Simulation summary

With optB86b-vdW, we obtain for ordered Sn₀.₉Si₀.₁ (I4̄) an electronic density of states near the Fermi level (within about 0.4 eV) of 0.080 states/eV per atom.
Calculations on LaRuGe (P4/nmm) with DFT (PBEsol) yield an electronic density of states near the Fermi level (within about 0.4 eV) of 0.712 states/eV per atom.
Calculations on NbPt (P4/mmm) with r2SCAN meta-GGA yield an electronic density of states near the Fermi level (within about 0.4 eV) of 0.585 states/eV per atom.
With optB88-vdW, we obtain for Mg₂SnPb₃As₄ (Pm) an electronic density of states near the Fermi level (within about 0.4 eV) of 0.246 states/eV per atom.
With HSE06 hybrid DFT, we obtain for Hf₂WPd (Cmmm) an electronic density of states near the Fermi level (within about 0.4 eV) of 0.549 states/eV per atom.
Calculations on La₅YAu₄Zn₂ (I4mm) with r2SCAN meta-GGA yield an electronic density of states near the Fermi level (within about 0.4 eV) of 0.805 states/eV per atom, a max. Γ phonon freq. (computed cell) of 144.3 cm-1 and an excess enthalpy over a mechanical mixture of P4/mmm Y₃Au₂Zn and P4/mmm La₃Au₂Zn of 6.995 meV atom⁻¹.
With optB88-vdW, we obtain for HfTi₂C₃ (P3̄m1) an electronic density of states near the Fermi level (within about 0.4 eV) of 0.148 states/eV per atom.
With DFT (PBEsol), we obtain for Ba₃FeBi₂O₉ (P3̄m1) (+6.75% [112̄0]/[11̄00] shear strain) an electronic density of states near the Fermi level (within about 0.4 eV) of 0.180 states/eV per atom, a spin polarisation of the electronic states near the Fermi level of -31.86 %, a largest on-site spin moment of 2.592 μB, a strain energy of 12.19 meV atom⁻¹ and a shearing stress (τ) of 3.875 GPa.
Calculations on ordered Sr₀.₅Ca₀.₅AgCuSi₂ (C222) with BEEF-vdW yield an electronic density of states near the Fermi level (within about 0.4 eV) of 0.325 states/eV per atom and an excess enthalpy over a mechanical mixture of I4̄m2 SrAgCuSi₂ and I4̄m2 CaAgCuSi₂ of 3.702 meV atom⁻¹.
Calculations on LaZrBi (P4/nmm) with GAM yield an electronic density of states near the Fermi level (within about 0.4 eV) of 1.252 states/eV per atom.
With HISS, we obtain for La₂CuAuZn₄Ge₂ (Amm2) an electronic density of states near the Fermi level (within about 0.4 eV) of 0.315 states/eV per atom.
Calculations on Ni₈Al₃C (P422) with HSE06 hybrid DFT yield an electronic density of states near the Fermi level (within about 0.4 eV) of 0.370 states/eV per atom.